Calculations on an O atom (bonded to 2 Ga and 1 Zn; 2.74 Å from the defect) at an O vacancy holding two H (charge 0; as two H on metals; the missing O was bonded to 1 In, 1 Ga and 1 Zn; nearest metals Ga at 1.8 Å, Zn at 2.2 Å, In at 2.3 Å, Zn at 2.8 Å and Ga at 3.6 Å) in InGaZnO4 in the amorphous state with DFT-r2SCAN (remark: not checked against measurements; a learned potential made the glass; includes a lasting rearrangement of the glass; with the core hole its sign may differ) yield an O 1s XPS binding energy shift (initial-state approximation) referenced to the mean of all O sites in the defect-free film of 0.06 eV and an initial-state O 1s core-level binding energy shift relative to the same atom in the defect-free structure of 0.07 eV.